Within HISS, trigonal Nb10Pb7 in P-31m (biaxially strained by -0.8% in the (0001) plane) is found to have a calculated E_gap of 0.00 eV.
Within HISS, orthorhombic CTe2 in Cmce (P = 2 GPa) is found to have a calculated E_gap of 0.00 eV.
trigonal B4P3As in P3m1 (shear strain of +1.2% between the [11-20] and [1-100] directions) was studied in evGW0@r2SCAN, where its calculated E_gap equals 1.56 eV.
Within HSE12s, tetragonal Ti2WP2 in P4/mbm is found to have a calculated E_gap of 0.00 eV.
tetragonal Zr8NiRuGa2 in P422 was studied in DFT-PBEsol, where its calculated E_gap equals 0.00 eV.
Within TASK, monoclinic C6H8O2 in C2/c (P = 4 GPa) is found to have a calculated E_gap of 2.84 eV.
Within r2SCAN+D3(BJ), C9H5N in P-1 (+1.5% biaxial strain in the (001) plane) is found to have a calculated E_gap of 3.08 eV.
triclinic C10H10Br2N2 in P-1 (P = 1 GPa) was studied in HSE06+D3(BJ), where its calculated E_gap equals 2.23 eV.
monoclinic Ag2CuAu9 in C2/m (biaxially strained by -0.75% in the (100) plane) was studied in DFT-PBEsol, where its calculated E_gap equals 0.00 eV.
rhombohedral VB3 in R-3m (uniaxial [1-100] strain of +1.6%) was studied in DFT-HSE06, where its calculated E_gap equals 0.00 eV.
A 2D sheet of InSiTe3 (biaxial in-plane strain ε = +1.5%) was studied in DFT-r2SCAN, where its calculated E_gap equals 1.11 eV.
trigonal PbHgS2 in P3m1 (P = 2 GPa) was studied in DFT-PBEsol, where its calculated E_gap equals 0.67 eV.
Within GW (G₀W₀@r2SCAN), rhombohedral MgCdSeTe in R3m (biaxially strained by -1% in the (10-10) plane) is found to have a calculated E_gap of 2.17 eV.
Within mBJ, TiSHCl in R3m is found to have a calculated E_gap of 1.77 eV.
Within DFT-HSE06, cubic Cr3Ir in Pm-3m is found to have a calculated E_gap of 0.00 eV. Experimentally, Cr3Ir (Pm-3n) has a band gap of 0 eV (a metal, no gap).
BaV3O8 in C2/m (+1% biaxial strain in the (001) plane) was studied in DFT-r2SCAN, where its calculated E_gap equals 0.00 eV.